- Hf3 N6 Ta1 Zr2 (#156), oxygen replacing nitrogen (site 5 of 6), 1 of 24 replaced: HSE06 density of electronic states g(E) within roughly 0.4 eV on either side of the Fermi level 0.227 states/eV per atom